Compound, Case, Theory, Remark, Activation energy with respect to the adsorbed reactant [eV], E_TS relative to separated reactants [eV]
"clean Si(001)-2x1, rebonded SB-stepped", "reaction PH3(g) → PH2* + H* (dissociative adsorption) at two neighbouring rebonded atoms at a step's foot (bare Si and bare Si), lateral cell area of 4.73 nm²", r²SCAN+rVV10, "this method missed its lab check on barriers; other bonds change too; the steps were kept buckled, though a level form with spins is lower in some methods", 0.21, -1.14